Task: estimate the r2SCAN meta-GGA result for Mg6Cu16Si7-type Hf6Ni16Ge7.
Answer: shear elastic modulus 96 GPa and elastic modulus (E) 248 GPa

Task: estimate the r2SCAN meta-GGA result for CrMn6Ge6 [P6/mmm, hexagonal].
Answer: shear elastic modulus 84 GPa and elastic modulus (E) 208 GPa

Task: estimate the r2SCAN meta-GGA result for GaZr3N2 [P63/mmc, hexagonal].
Answer: shear elastic modulus 114 GPa and elastic modulus (E) 283 GPa

Task: estimate the r2SCAN meta-GGA result for Al8C5N [R-3m].
Answer: shear elastic modulus 89 GPa and elastic modulus (E) 226 GPa

Q: What does r2SCAN meta-GGA give for Zr7Pd3 [P4/mmm]?
A: The shear elastic modulus is 49 GPa and the elastic modulus (E) is 130 GPa.

Q: What does r2SCAN meta-GGA give for TaNb2W8 [C2/m, monoclinic]?
A: The shear elastic modulus is 125 GPa and the elastic modulus (E) is 326 GPa.

Task: estimate the r2SCAN+U result for PrVO3 [P21/c].
Answer: shear elastic modulus 78 GPa and elastic modulus (E) 206 GPa

Task: estimate the r2SCAN meta-GGA result for Ta6Co16Si7 [Fm-3m, cubic].
Answer: shear elastic modulus 141 GPa and elastic modulus (E) 356 GPa

Task: estimate the r2SCAN meta-GGA result for KPd2Hg3 [Cmcm, orthorhombic].
Answer: shear elastic modulus 15 GPa and elastic modulus (E) 41 GPa

Q: What does r2SCAN meta-GGA give for Sr2Ca4N3Cl3 [P-3m1, trigonal]?
A: The shear elastic modulus is 39 GPa and the elastic modulus (E) is 96 GPa.

Task: estimate the r2SCAN meta-GGA result for BiIrO4 [C2/c, monoclinic].
Answer: shear elastic modulus 67 GPa and elastic modulus (E) 166 GPa

Task: estimate the r2SCAN+U result for Y16Mo15O44(AsO4) [P-1, triclinic].
Answer: shear elastic modulus 70 GPa and elastic modulus (E) 186 GPa

Q: What does r2SCAN meta-GGA give for Pb2(PO4)I [P21/c]?
A: The shear elastic modulus is 15 GPa and the elastic modulus (E) is 39 GPa.

Task: estimate the r2SCAN meta-GGA result for Sc8Ti9PtB36 [R-3m, rhombohedral].
Answer: shear elastic modulus 215 GPa and elastic modulus (E) 490 GPa

Q: What does r2SCAN+rVV10 give for La4O [Pm-3m]?
A: The shear elastic modulus is 25 GPa and the elastic modulus (E) is 64 GPa.

Task: estimate the r2SCAN+rVV10 result for Sr3Hg2Tl [Cmmm].
Answer: shear elastic modulus 20 GPa and elastic modulus (E) 50 GPa